First-principles data

| crystal | symmetry | case | functional | remark | result |
|---|---|---|---|---|---|
| LaBN₂ | R-3m, no. 166 | -2.25% biaxial strain in the (10-10) plane | PET-MAD-S 1.6 (machine-learned potential) | - | energy relative to the unstrained cell 10.19 meV/atom; mean in-plane stress, positive in tension -4.455 GPa |
| ottemannite (Sn₂S₃) | - | +1% uniaxial strain along [010] | PET-MAD-S 1.6 (machine-learned potential) | without LO-TO splitting | highest zone-center phonon frequency 322 cm⁻¹ |
| silver tantalum fluoride (AgTaF₆) | P4₂/mcm, no. 132 | - | rSCAN | doubtful: it includes the strain energy of another functional's geometry | formation energy -2.97 eV per atom |
| LaFClI | R3m, no. 160 | -1.5% biaxial strain in the (0001) plane | HSE06+D3 | without LO-TO splitting | highest zone-center phonon frequency 327 cm⁻¹ |
| Tl2Se | P-3m1 | - | PBEsol+SOC | - | density of states within about 0.2 eV of the Fermi level 0.086 states/eV per atom |
| Zr-Ru-Ni-Mg compound ZrRuNiMg | F-43m, no. 216 | - | PBEsol | - | elastic Debye temperature 386.6 K |
| Hf-Zn-Ga compound HfZn₂Ga | F222, no. 22 | - | HSE06 | doubtful: the cell and its end members may not have kept one structure | energy of mixing from HfGa3 and HfZn3 in the I4/mmm structure 91.89 meV/atom |
| V-Nb compound V₄Nb₃ | I4/mmm, no. 139 | - | PBEsol | - | elastic constant C33 265.0 GPa; elastic constant C44 7.40 GPa; Poisson's ratio (Hill average) 0.455; longitudinal speed of sound in a polycrystal 5.229 km/s; transverse speed of sound in a polycrystal 1.504 km/s; elastic Debye temperature 207.2 K |
| Mg4IrPdGe2 | P-6m2 | - | optB88-vdW | - | volume 17.8 Å³ per atom |
| BePb3S2Te2 | R3m | - | optB86b-vdW | - | hole mass (harmonic mean over directions) 0.652 m_e |
| LiGeP | R3m, no. 160 | - | r²SCAN | - | formation energy -0.38 eV per atom |
| Pt-Rh-Cu-Al compound PtRhCuAl₃ | Pmm2, no. 25 | - | vdW-DF-cx | - | formation energy -0.35 eV per atom |
| La-Pd-Pt-Ag compound LaPd₂Pt₂Ag | Imm2, no. 44 | on the lattice of SrPd2Pt2Ag | HSE06 | - | density of states within about 0.2 eV of the Fermi level 0.603 states/eV per atom |
| zinc gallium selenide (Zn₃Ga₂Se₆) | R3, no. 146 | -1% uniaxial strain along [0001] | SG4 | - | calculated band gap 1.23 eV |
| Pb₂MgS₂Se | I4/mmm, no. 139 | - | LDA | - | formation energy -0.83 eV per atom |
| ordered LaP₀.₈As₀.₂ | Immm, no. 71 | - | r2SCAN+D3(BJ)-ATM | - | volume 28.0 Å³ per atom |